one Ti atom on free-standing monolayer 1H-WS2 with two neighbouring empty S columns
functional: rev-vdW-DF2 on r2SCAN+rVV10 geometries
remark: the same calculation in r2SCAN+rVV10 missed its lab check
maximum binding energy over all sites, relative to the free atom (positive = bound): 5.49 eV
transition-state energy relative to the isolated atom, for passage through the sheet: -2.51 eV
energy relative to an adatom on the pristine sheet at its deepest site: -3.33 eV
ΔETS for passing through the sheet (ref. adatom on pristine sheet): -0.34 eV

one Ni atom on defect-free freestanding single-layer 1H-MoS2
functional: rev-vdW-DF2 on r2SCAN+rVV10 geometries
remark: the same calculation in r2SCAN+rVV10 missed its lab check
maximum binding energy over all sites, relative to the free atom (positive = bound): 3.42 eV
transition-state energy relative to the isolated atom, for passage through the sheet: 0.13 eV

one Mo atom on free-standing monolayer 1H-MoSe2 with a vacancy of one Mo and all its six Se neighbours
functional: r2SCAN+rVV10
remark: this method missed its lab check; the empty opening is metastable
maximum binding energy over all sites, relative to the free atom (positive = bound): 6.86 eV
transition-state energy relative to the isolated atom, for passage through the sheet: -5.86 eV
most favorable site energy measured from bulk molybdenum: -0.87 eV
energy change on moving one Mo atom from the bulk to the transition state for crossing the sheet: 0.13 eV
energy relative to an adatom on the pristine sheet at its deepest site: -5.89 eV
ΔETS for passing through the sheet (ref. adatom on pristine sheet): -4.89 eV

one Ni atom on a free-standing octahedral (1T) HfS2 monolayer missing one S atom from its upper face
functional: HSE06+rVV10 on r2SCAN+rVV10 geometries
remark: the same calculation in r2SCAN+rVV10 missed its lab check
maximum binding energy over all sites, relative to the free atom (positive = bound): 3.75 eV
transition-state energy relative to the isolated atom, for passage through the sheet: -2.07 eV
energy relative to an adatom on the pristine sheet at its deepest site: -0.41 eV
ΔETS for passing through the sheet (ref. adatom on pristine sheet): 1.27 eV